r²SCAN's harmonic phonons gives Na3LaO3 [Pm-3m] a zero-point renormalization of the band gap at fixed lattice parameters (r2SCAN phonons) of -390 meV and a ΔE_g(300 K) at fixed lattice parameters with r2SCAN phonons of -427 meV.

r²SCAN's harmonic phonons gives CaAl2Se4 [Cccm] a zero-point renormalization of the band gap at fixed lattice parameters (r2SCAN phonons) of -158 meV and a ΔE_g(300 K) at fixed lattice parameters with r2SCAN phonons of -317 meV.